Computed values

formula	symmetry	case	method	result	measured
tetragonal BaPd$_2$O$_3$	I4$_1$/amd	absolute temperature 300 K	DFT (r2SCAN)	phonon thermal conductivity along the a axis 3.8 W/mK; lattice contribution to the b-axis thermal conductivity 3.8 W/mK; LTC along the c-axis 3.3 W/mK	-
BaCeN2	P63/mmc	at 300 K	DFT (r2SCAN)	phonon thermal conductivity along the a axis 2.9 W/mK; lattice contribution to the b-axis thermal conductivity 2.9 W/mK; LTC along the c-axis 3.1 W/mK	-
ZnBaTe₂O₇	Ama2, orthorhombic	evaluated at temperature T = 600 K	DFT (r2SCAN)	lattice heat conductivity 1.8 W/mK; k$_L$ (no isotope scattering) 1.8 W/mK; κ$_{ph}$ with boundary scattering for 100 nm grains 1.6 W/mK; thermal diffusivity due to phonons 0.68 mm²/s; constant-volume heat capacity 2.70 MJ/(m³ K); anharmonic linewidth/frequency (heat-capacity-weighted, %) 5.6	-
orthorhombic MnCrSb$_2$O$_8$	Cmmm	absolute temperature 600 K	r2SCAN+U	phonon thermal conductivity along the a axis 12 W/mK; lattice contribution to the b-axis thermal conductivity 7.7 W/mK; LTC along the c-axis 17 W/mK	-
trigonal PbB$_2$O$_3$F$_2$	P31m	absolute temperature 300 K	DFT (r2SCAN)	phonon thermal conductivity along the a axis 11 W/mK; lattice contribution to the b-axis thermal conductivity 11 W/mK; LTC along the c-axis 4.1 W/mK	-
Sc2P3N7	P-421m	at 600 K	DFT (r2SCAN)	phonon thermal conductivity along the a axis 4.8 W/mK; lattice contribution to the b-axis thermal conductivity 4.8 W/mK; LTC along the c-axis 4.5 W/mK	-
BaTm2ZnO5	Pnma	at 600 K	DFT (r2SCAN)	lattice heat conductivity 2.5 W/mK; k$_L$ (no isotope scattering) 2.5 W/mK; κ$_{ph}$ with boundary scattering for 100 nm grains 2.1 W/mK; thermal diffusivity due to phonons 0.85 mm²/s; constant-volume heat capacity 2.97 MJ/(m³ K); anharmonic linewidth/frequency (heat-capacity-weighted, %) 6.2	-
trigonal Ba$_2$SrSb$_2$	P$\bar{3}$m1	absolute temperature 300 K	r2SCAN+rVV10	lattice heat conductivity 1.1 W/mK; k$_L$ (no isotope scattering) 1.1 W/mK; κ$_{ph}$ with boundary scattering for 100 nm grains 0.82 W/mK; thermal diffusivity due to phonons 1.1 mm²/s; constant-volume heat capacity 0.97 MJ/(m³ K); anharmonic linewidth/frequency (heat-capacity-weighted, %) 3.6	-
monoclinic YScO$_2$Se	P2$_1$/m	absolute temperature 600 K	DFT (r2SCAN)	phonon thermal conductivity along the a axis 2.5 W/mK; lattice contribution to the b-axis thermal conductivity 5.1 W/mK; LTC along the c-axis 3.7 W/mK	-
tetragonal TlInTe2	I4/mcm	at 300 K	r2SCAN+rVV10	phonon thermal conductivity along the a axis 0.30 W/mK; lattice contribution to the b-axis thermal conductivity 0.30 W/mK; LTC along the c-axis 0.99 W/mK	thermal conductivity 0.5 W/(m K) (TlSe type)
icosahedral boron arsenide (B$_6$As)	-	absolute temperature 300 K	DFT (r2SCAN)	phonon thermal conductivity along the a axis 150 W/mK; lattice contribution to the b-axis thermal conductivity 150 W/mK; LTC along the c-axis 120 W/mK	thermal conductivity 1.2 W/(cm K) (rhombohedral), thermal conductivity 1.2 W/(cm K) (boron carbide type, rhombohedral, 300 K, crystal orientation not reported)
PuBr3-type NdBr$_3$	-	absolute temperature 300 K	r2SCAN+rVV10	lattice heat conductivity 2.1 W/mK; k$_L$ (no isotope scattering) 2.1 W/mK; κ$_{ph}$ with boundary scattering for 100 nm grains 1.6 W/mK; thermal diffusivity due to phonons 1.5 mm²/s; constant-volume heat capacity 1.35 MJ/(m³ K); anharmonic linewidth/frequency (heat-capacity-weighted, %) 2.3	-
SrAs2O6	P-31m	at 300 K	DFT (r2SCAN)	phonon thermal conductivity along the a axis 16 W/mK; lattice contribution to the b-axis thermal conductivity 16 W/mK; LTC along the c-axis 6.8 W/mK	-
monoclinic Al$_4$SiO$_8$	C2/m	absolute temperature 300 K	DFT (r2SCAN)	phonon thermal conductivity along the a axis 17 W/mK; lattice contribution to the b-axis thermal conductivity 41 W/mK; LTC along the c-axis 23 W/mK	-
rucklidgeite (PbBi2Te4)	R-3m	at 300 K	r2SCAN+rVV10	phonon thermal conductivity along the a axis 1.5 W/mK; lattice contribution to the b-axis thermal conductivity 1.5 W/mK; LTC along the c-axis 0.74 W/mK	-
monoclinic As$_2$SeS$_2$	P2$_1$/c	absolute temperature 300 K	r2SCAN+rVV10	lattice heat conductivity 1.5 W/mK; k$_L$ (no isotope scattering) 1.5 W/mK; κ$_{ph}$ with boundary scattering for 100 nm grains 1.1 W/mK; thermal diffusivity due to phonons 0.92 mm²/s; constant-volume heat capacity 1.58 MJ/(m³ K); anharmonic linewidth/frequency (heat-capacity-weighted, %) 1.7	-